Simulation summary

Ti$_{4}$Ni$_{2}$Al$_{5}$ in No. 10 by r2SCAN → average volume per atom 15.3 A^3/atom
Ho$_{2}$HgO$_{4}$ in No. 12 by r2SCAN shifted to the HSE06 gap (remark: 4f levels left out) → direct absorption edge (α = 1 μm⁻¹) 3.89 eV, calculated onset–gap separation (E$_{onset}$ − E$_{gap}$) 0.23 eV, direct absorption edge (α = 10 μm⁻¹) 4.52 eV, coefficient of direct absorption for 589 nm light 0.00 per μm, theoretical maximum power conversion efficiency of a 0.5 μm thick solar cell from direct absorption 0.2 %